DFT results

nickel monosilicide(100) slab (space group Pmmn), slab thickness = 10.4 Å
functional: vdW-DF-C09
remark: doubtful: it includes the strain energy of another functional's geometry
surface energy σ: 2.10 J m⁻²

In4AlP5(11-20) slab (space group R3m), slab thickness = 6.2 Å
functional: PET-OMat-S (machine-learned potential)
surface energy σ: 0.64 J m⁻²